| formula | symmetry | method | remark | polycrystalline shear wave velocity [km/s] | elastic-constant Debye temperature T_D [K] |
|---|---|---|---|---|---|
| tetragonal HfZr2As4 (hafnium zirconium arsenide) | I-42d | PET-OMAD-S (machine-learned potential) | - | 2.729 | 340.5 |
| orthorhombic ScV2N (scandium vanadium nitride) | Cmmm | HSE06 hybrid DFT | - | 4.420 | 622.4 |
| K4Na3AgO4 | I-42m | DFT (PBEsol) | - | 2.209 | 290.3 |
| triclinic PbSn3Ge4Si4 | P1 | MACE-MPA-0 (machine-learned potential) | - | 2.111 | 237.5 |
| monoclinic NiCo2Si3P6 | C2 | MACE-MPA-0 (machine-learned potential) | - | 2.517 | 332.5 |
| tetragonal AlGa4Sb4As | I-4m2 | HSE06 hybrid DFT | - | 2.640 | 287.7 |
| tetragonal In2Ga3N5 (indium gallium nitride) | I-4m2 | DFT (PBEsol) | - | 3.459 | 489.9 |
| tetragonal MgCsRbBr2Cl2 | I4mm | DFT (PBEsol) | - | 1.576 | 166.1 |
| tetragonal Ti-Cr-Al compound TiCr3Al2 | P4/mmm | r2SCAN meta-GGA | doubtful | 4.389 | 592.7 |
| triclinic Hg4As5P3 | P1 | DFT (PBEsol) | - | 1.897 | 214.7 |
| Hf3VC4 | Pm-3m | PET-MAD-S 1.6 (machine-learned potential) | - | 3.934 | 570.0 |
| orthorhombic Ta-Nb-Ru compound TaNbRu2 | Imma | PET-OMAD-S (machine-learned potential) | - | 2.099 | 283.7 |
| tetragonal Al4PAs3 | I-42m | DFT-LDA | - | 3.509 | 416.5 |
| monoclinic Pb2CaBr2Cl4 | Cm | rVV10 | - | 1.351 | 143.1 |
| orthorhombic Si6Sn2CGe3 | Fmm2 | GFN1-xTB (tight binding) | - | 2.730 | 323.8 |
| Ta3MoW2B6 | C2 | PET-OMat-S (machine-learned potential) | - | 3.754 | 558.8 |
| hexagonal Li-Lu-Zn-Ag compound Li3Lu3ZnAg2 | P-6 | SevenNet-l3i5 (machine-learned potential) | - | 1.512 | 184.8 |
| monoclinic NaK3N4Cl2 | Cm | PET-MAD-S 1.6 (machine-learned potential) | - | 2.430 | 287.3 |
| monoclinic HfTi2PtS8 (hafnium titanium platinum sulfide) | C2/m | r2SCAN meta-GGA | - | 2.474 | 298.5 |
| ZnAlSiN3 | P21 | HSEsol | - | 5.390 | 822.7 |
| tetragonal CaAuMnSi2 (calcium gold manganese silicide) | I-4m2 | HSE03 | - | 2.844 | 354.3 |
| orthorhombic SrScCuTe3 (strontium scandium copper telluride) | Cmcm | r2SCAN meta-GGA | - | 1.829 | 200.3 |
| In2Al2PSb3 | P-4m2 | HSE06 hybrid DFT | - | 2.540 | 271.6 |
| Si2GeP4 | Imma | MACE-MPA-0 (machine-learned potential) | - | 3.004 | 384.1 |